r2SCAN+rVV10 gives a surface Ni atom (bonded to 6 Al and 4 Ni, and to C of the adsorbate; 0.1 Å below the adsorbate-free surface's top heavy atom) beside reacted acetic acid (split into C2H3O (on Al and Ni) and OH (on Al and Ni)) on pristine NiAl (110) facet (adsorbed at an areal density of 1.08/nm²) (remark: other products may be lower) a shortest bond length Ni-Al of 2.42 Å, a longest bond length Ni-Al of 2.65 Å, a shortest bond length Ni-Ni of 2.77 Å, a longest bond length Ni-Ni of 2.97 Å and a bond length Ni-C (to the adsorbate) of 1.85 Å.